Crystal & System & Functional & Remark & Result \\
\hline
CHCCH/Mo(111) & - & rev-vdW-DF2 & - & Bader net charge Q$_{ads}$ -1.68 e; ΔWF on adsorption, 1.2 nm² per adsorbate -0.12 eV; highest harmonic wavenumber of the adsorbate 2945 cm-1 \\
an isolated pair of neutral Sc and Rh atoms & lowest electronic state found & scalar-relativistic r²SCAN & - & highest occupied one-electron energy level at an internuclear separation of 0.25 Å -7.83 eV; highest occupied one-electron energy level at an internuclear separation of 0.3 Å -7.13 eV; highest occupied one-electron energy level at an internuclear separation of 0.35 Å -5.38 eV; highest occupied one-electron energy level at an internuclear separation of 0.4 Å -5.25 eV; highest occupied one-electron energy level at an internuclear separation of 0.45 Å -3.24 eV; highest occupied one-electron energy level at an internuclear separation of 0.5 Å -1.58 eV \\
hydroxylated α-cristobalite SiO$_{2}$(101) (single silanols, 4.9 OH/nm²) & cell's unreacted O-H bonds (5, held in place) around the step Hf-O-H* + SiH3(NiPr2) → Hf-O-SiH3* + HNiPr2 (earlier: HfCl4 binds at O-H and loses Cl as HCl, then H2O replaces the grafted group's Cl with OH, releasing HCl (three times)), 1.6 nm² cell & PBEsol Born charges & not checked against measurements; the product may have lower forms; rough, from few k-points & post-reaction IR intensity summed over their stretching modes, with the field perpendicular to the surface 278 km/mol \\
wurtzite GaN doped with Ca on 12.5% of cation sites and charge-compensated by vacancies on 4.17% of the N sites & stress-free, one quasi-random Ga42Ca6N46 cell, uniform polarization reversal through the layered hexagonal structure & PBEsol & not checked against measurements & polarization switching barrier 315.8 meV per formula unit; energy of the switched state relative to the initial state, with the dopant sites unchanged -5.5 meV per formula unit; half the switched polarization along c 113.3 μC cm⁻² \\
dissociation of adsorbed Ru(PF$_{3}$)$_{2}$ into adsorbed Ru(PF$_{3}$) and adsorbed PF$_{3}$ on the Ru/Si-terminated (110) surface of CsCl-type RuSi & - & rev-vdW-DF2 & this method puts whole depositions too far uphill & Δ$_{r}$E for separately adsorbed species 0.31 eV \\
SiMe3Cl adsorbed on amorphous HfO2 with 6.7 OH per nm² & coverage 0.84 per nm², intact & RPBE-D3//r²SCAN+rVV10 & not checked against measurements; one small patch, and a learned potential made the glass & adsorption energy (negative if bound) -0.82 eV \\
GeF(OH)$_{4}$⁻ (aq) & trigonal bipyramidal, singlet & B3LYP-D4/C-PCM with no outer waters & - & max. harmonic vib. freq. 3800 cm-1 \\
a Si dangling bond (backed by two Si and one Ge) with added H near the interface of HfO2/SiO2 on Si0.5Ge0.5(001) strained to Si & 0.6 Å into the Si0.5Ge0.5 from interface 1, the upper (001) face of Si0.5Ge0.5 against SiO2 & HISS & one site in one model; a lower structure may be missing; the same calculation in HSE06 missed its lab check & ΔE$_{rxn}$ for passivation at E$_{F}$ = (E$_{C}$ + E$_{V}$)/2 of Si$_{0.5}$Ge$_{0.5}$ (molecular H$_{2}$ reservoir, negative = exothermic) -1.25 eV \\
gas-phase dissociation SnCl2(PMe3) → SnCl(PMe3) + Cl & - & PBE0-D3(BJ)//ωB97X-D3(BJ) & not checked against measurements & bond dissociation energy at 0 K 3.98 eV \\
gaseous GeEtCl2⁺ & singlet, cation of: dichloro(ethyl)germanium & ωB97X-D3(BJ) & - & Ge–C interatomic distance (central atom to ligand) 1.923 Å; Ge–Cl interatomic distance (central atom to ligand) 2.056 Å; C-Ge-Cl bond angle 123 degrees; Cl–Ge–Cl interatomic angle 114 degrees \\
the intermediate in the aqueous cleavage of the Si-O bond of Si(OH)2-O in the ring Si(OH)2O(SiH2O)4 (a cluster model of SiO2) by OH⁻ & 3 further explicit waters, etchant at 1 mol/L, associative path; at this point: adduct & ωB97M-V/SMD//B3LYP-D4 & - & Wiberg bond index of the Si–O bond to the leaving group 0.50; intrinsic atomic orbital (IAO) charge on the Si center 1.84 e; leaving-oxygen IAO charge -1.00 e \\
gaseous TaCl3Br & name: bromotrichlorotantalum & CCSD(T)//ωB97X-D3(BJ) & not checked against measurements; a ground state's spin is unsure & adiabatic EA 1.91 eV; anion VDE 2.25 eV \\
antipolar orthorhombic (Pbca) HfO2 with Y on 12.5% of the cation sites, Ge on 6.25% of the cation sites and compensating vacancies on 3.12% of the O sites & stress-free, one quasi-random Hf26Y4Ge2O62 cell & r²SCAN+rVV10 & - & average AIM (Bader) charge of Y 2.26 e; average AIM (Bader) charge of Hf 2.72 e; average AIM (Bader) charge of Ge 2.49 e; average AIM (Bader) charge of O -1.37 e \\
C in an interstitial site at the commensurate IrAl(110)/TaN(0001) interface, TaN in the WC-type structure with Ta termination & one solute atom per 1.14 nm², matched at 9:16 surface cells, rotated by 5.9°, TaN strained by -0.4% and -4.2% & r2SCAN & this method missed its lab check; an idealized interface, with no sites tried inside the TaN; the host has moments that may be an artifact; the conductor would break within itself first & Rice-Wang change in work of separation per solute atom, solute on the IrAl fracture surface (negative if embrittling) 0.67 eV; ΔW$_{sep}$/A, solute on the IrAl fracture surface 0.09 J m⁻² \\
gaseous SiH3(NsBu2) & name: (di-sec-butylamino)silane (DSBAS) & ωB97X-D3(BJ) & - & Si–H interatomic distance (central atom to ligand) 1.487 Å; d(Si–N) 1.716 Å; smallest H–Si–H valence angle 107 degrees; maximum H–Si–H valence angle 110 degrees; smallest ∠(H–Si–N) 108 degrees; largest H–Si–N bond angle 115 degrees \\
clean Ru(0001) & reaction Ru(EtCp)(NC4H4) → Ru(EtCp)* + NC4H4* (Ru(EtCp)(NC4H4) = (ethylcyclopentadienyl)(pyrrolyl)ruthenium) at a full inhibitor layer of (dimethylamino)trimethylsilane (bound by SiMe3(NMe2) → SiC5H14N* + ½ H2; 1.9 per nm²), 1.57 nm² cell & optB88-vdW//r²SCAN+rVV10 & not checked against measurements; the inhibitors move aside, over an unknown barrier; the top may be a constrained point on the way into the layer & transition-state energy referenced to the reactants at infinite separation -0.52 eV; E$_{TS}$(inhibited) − E$_{TS}$(uninhibited), each at its best site 2.62 eV \\